First-principles data

- CHC(ads) on Rh(100), 1.16 nm² cell: rev-vdW-DF2 (remark: a forced packing, past saturation) work function (10.3 per nm²) 3.64 eV, mean Bader charge per adsorbate (10.3 per nm²) -0.37 e, work function (11.2 per nm²) 3.73 eV, mean Bader charge per adsorbate (11.2 per nm²) -0.34 e
- an adlayer of CH3C on Al-terminated Ni2Al3(10-11), 1.21 nm² cell: rev-vdW-DF2 (remark: the surface itself rearranges) work function (9.1 per nm²) 3.95 eV, mean Bader charge per adsorbate (9.1 per nm²) -1.98 e
- Al3Pd2 in P-3m1, freestanding 0.21 nm (11-20) film, 1 atomic layer: r2SCAN (remark: this method missed its lab check on elements' work functions) work function 4.47 eV
- CH3 overlayer on Al-terminated D023-ZrAl3(110), 1.47 nm² cell: rev-vdW-DF2 work function (0.7 per nm²) 4.30 eV, mean Bader charge per adsorbate (0.7 per nm²) -0.72 e, work function (2.7 per nm²) 4.52 eV, mean Bader charge per adsorbate (2.7 per nm²) -0.71 e, work function (4.1 per nm²) 4.54 eV, mean Bader charge per adsorbate (4.1 per nm²) -0.73 e
- Al2Pt in Fm-3m, freestanding 0.49 nm (100) film, 3 atomic layers, both faces Al-terminated: PBEsol on rescaled r²SCAN geometries (remark: this method missed its lab check on elements' work functions) work function 4.34 eV
- F adsorbed on clean Cu(100), coverage 3.9 nm⁻², 1.01 nm² cell: r²SCAN+rVV10 (remark: this method missed its lab check on level shifts) work function 5.71 eV, change in work function from the unmodified surface 1.11 eV
- TaN in P-6m2, freestanding 3.03 nm (0001) film, 21 atomic layers, both faces Ta-terminated: RPBE on rescaled r²SCAN geometries (remark: this method missed its lab check on elements' work functions) work function 4.95 eV
- Cl adsorbed on clean Co(0001), coverage 1.6 nm⁻², 0.63 nm² cell: RPBE//r²SCAN+rVV10 (remark: r2SCAN+rVV10 missed its lab check on level shifts) work function 4.81 eV, change in work function from the unmodified surface -0.02 eV
- ZrSi2 in Cmcm, free-standing 4.71 nm thick (010) film, 31 atomic layers, both faces Si-terminated and cut 2.14 Å above the next Zr layer: r2SCAN (remark: this method missed its lab check on elements' work functions) work function 5.37 eV
- AlPt in P213, freestanding 1.22 nm (100) film, 10 atomic layers, both faces Al/Pt-terminated and cut 0.92 Å above the next Al/Pt layer, with 4.2 Cl atoms/nm² adsorbed in an ordered layer on the top face: PBEsol on rescaled r²SCAN geometries (remark: this method missed its lab check on elements' work functions) work function (mean of the top and bottom faces) 5.15 eV
- acac adlayer on Al/Ru-terminated RuAl(110), 1.01 nm² cell, acac: acetylacetonate: rev-vdW-DF2 (remark: the surface itself rearranges) work function (4.9 per nm²) 4.47 eV, mean Bader charge per adsorbate (4.9 per nm²) -1.04 e
- Mo in Im-3m, freestanding [110]-oriented nanowire, 0.42 nm in diameter,, 4 atoms per repeat: PBEsol on rescaled r²SCAN geometries (remark: this method missed its lab check on elements' work functions) work function 3.67 eV
- initially bare Ir(100), after adsorbing 0.9 N per nm², 1.18 nm² cell: r²SCAN+rVV10 (remark: this method missed its lab check on level shifts) work function 5.73 eV, change in work function from the unmodified surface -0.01 eV
- S adsorbed on clean Nb(110), coverage 3.3 nm⁻², 0.92 nm² cell: RPBE//r²SCAN+rVV10 (remark: r2SCAN+rVV10 missed its lab check on level shifts) work function 4.71 eV, change in work function from the unmodified surface 0.33 eV
- Al-terminated NiAl(100) with an adlayer of C2H5, 1.0 nm² cell: rev-vdW-DF2 work function (8.0 per nm²) 3.94 eV, mean Bader charge per adsorbate (8.0 per nm²) -0.72 e, work function (9.0 per nm²) 4.00 eV, mean Bader charge per adsorbate (9.0 per nm²) -0.71 e
- ZrN(100) slab, initially bare, with F surface coverage of 7.2 atoms per square nanometre, 0.84 nm² cell: rev-vdW-DF2//r²SCAN+rVV10 work function 6.39 eV, change in work function from the unmodified surface 3.66 eV
- NbP in I41md, free-standing 0.66 nm thick (112) film, 6 atomic layers, unlike faces with the top one Nb-terminated, with 3.4 N atoms/nm² adsorbed in an ordered layer on the top face: r2SCAN (remark: this method missed its lab check on elements' work functions; magnetic here, unlike the bulk, perhaps spuriously) work function (mean of the top and bottom faces) 4.49 eV
- Al3Os2 in I4/mmm, freestanding 0.71 nm (001) film, 5 atomic layers, both faces Al-terminated and cut 1.26 Å above the next Os layer: r2SCAN (remark: this method missed its lab check on elements' work functions) work function 3.35 eV
- PdSi in Pnma, freestanding [010]-oriented nanowire, 0.87 nm in diameter,, 14 atoms per repeat, as Pd7Si7: PBEsol on rescaled r²SCAN geometries (remark: this method missed its lab check on elements' work functions) work function 4.59 eV
- originally bare VN(100) in which 3.0 N per nm² were replaced by 3 Cl apiece, 0.67 nm² cell: rev-vdW-DF2//r²SCAN+rVV10 (remark: a rebuilt layer, which a real surface needn't reach; its electronic state is in doubt) work function 5.25 eV, change in work function from the unmodified surface 1.21 eV
- initially bare Pd(111), after adsorbing 30.5 F per nm², 0.79 nm² cell: r²SCAN+rVV10 (remark: a rebuilt layer, which a real surface needn't reach; its electronic state is in doubt; r2SCAN+rVV10's magnetism here may be an artefact; this method missed its lab check on level shifts) work function 6.81 eV, change in work function from the unmodified surface 1.55 eV
- Pt2Si in I4/mmm, freestanding [100]-oriented nanowire, 0.63 nm in diameter,, 8 atoms per repeat, as Pt5Si3: r2SCAN (remark: this method missed its lab check on elements' work functions; partly reconstructed from the ideal cut; counted from a Fermi level inside its gap) work function 5.15 eV
- an adlayer of NH on Al/Cu-terminated θ-CuAl2(101), 1.41 nm² cell: rev-vdW-DF2 work function (0.7 per nm²) 4.42 eV, mean Bader charge per adsorbate (0.7 per nm²) -1.45 e, work function (4.3 per nm²) 3.78 eV, mean Bader charge per adsorbate (4.3 per nm²) -1.53 e, work function (6.4 per nm²) 3.45 eV, mean Bader charge per adsorbate (6.4 per nm²) -1.55 e
- HfSi2 in Cmcm, freestanding [100]-oriented nanowire, 0.58 nm in diameter,, 6 atoms per repeat, as Hf2Si4: PBEsol on rescaled r²SCAN geometries (remark: this method missed its lab check on elements' work functions) work function 3.93 eV
- ScAl3 in Pm-3m, freestanding 3.07 nm (111) film, 13 atomic layers, with 3.5 O atoms/nm² adsorbed in an ordered layer on the top face: PBEsol on rescaled r²SCAN geometries (remark: this method missed its lab check on elements' work functions) work function (mean of the top and bottom faces) 4.30 eV
- HfN in Fm-3m, freestanding [110]-oriented nanowire, 1.28 nm in diameter,, 36 atoms per repeat, as Hf18N18: RPBE on rescaled r²SCAN geometries (remark: this method missed its lab check on elements' work functions) work function 3.54 eV
- I adsorbed on clean Ru(10-10), coverage 6.5 nm⁻², 0.92 nm² cell: r²SCAN+rVV10 (remark: its electronic state is in doubt; r2SCAN+rVV10's magnetism here may be an artefact; this method missed its lab check on level shifts) work function 4.26 eV, change in work function from the unmodified surface -0.60 eV
- Br adsorbed on clean W(110), coverage 4.7 nm⁻², 0.85 nm² cell: rev-vdW-DF2//r²SCAN+rVV10 (remark: r2SCAN+rVV10 missed its lab check on level shifts) work function 4.38 eV, change in work function from the unmodified surface -0.62 eV
- Br adsorbed on clean Ag(111), coverage 10.4 nm⁻², 0.86 nm² cell: rev-vdW-DF2//r²SCAN+rVV10 (remark: a rebuilt layer, which a real surface needn't reach; r2SCAN+rVV10 missed its lab check on level shifts) work function 6.17 eV, change in work function from the unmodified surface 1.44 eV
- restructured form of adsorbate-free C54-TiSi2(001) after adsorbing 7.7 S per nm², 1.57 nm² cell: RPBE//r²SCAN+rVV10 (remark: a rebuilt layer, which a real surface needn't reach) work function 4.47 eV, change in work function from the unmodified surface 0.17 eV
- TiN in Fm-3m, free-standing 1.06 nm thick (100) film, 5 atomic layers, with 5.6 F atoms/nm² adsorbed in an ordered layer on the top face: r2SCAN (remark: this method missed its lab check on elements' work functions) work function (mean of the top and bottom faces) 4.17 eV
- TaC in Fm-3m, freestanding 1.12 nm (100) film, 5 atomic layers: RPBE on rescaled r²SCAN geometries (remark: this method missed its lab check on elements' work functions) work function 3.47 eV